{"compound": "M-phase (P21/c) HfO2 (001) film with 6 layers of metal ions and vacuum on both sides", "system": "bare 2×1 supercell of 53 Å² with 2 Sc substituting for Hf and 1 O vacancy, dopants in cation layer 2 from the surface", "method": "r2SCAN+rVV10", "remark": "not checked against measurements", "mean effective coordination number of Sc": 5.35, "mean bond length of Sc [Å]": 2.085, "mean Bader charge of Sc [e]": 2.08, "shortest distance from Sc to Sc [Å]": 3.87, "shortest distance from Sc to O vacancy [Å]": 2.22, "mean change in the bond vectors far from the dopants [Å]": 0.02}